Calculated properties

[transition-state theory on ωB97M-V//r2SCAN+rVV10] methylated a-SiO₂ representing SiOCH, with surface densities of 2.8 nm⁻² for Si-CH₃ and 1.4 nm⁻² for OH, (2,4-dimethylpentadienyl)(ethylcyclopentadienyl)ruthenium adsorbed on a full inhibitor layer of bis(dimethylamino)dimethylsilane (bound by SiMe2(NMe2)2 + H* → SiC4H12N* + C2H7N; 0.7 per nm²), A = 1.45 nm², P = 10 Pa (remark: not checked against measurements; one patch of a glass that a learned potential made; the slab may have a lower form; with estimated vibrations): log10 of the equilibrium fractional coverage by the intact molecule at 250 °C, ignoring reactions = -7.7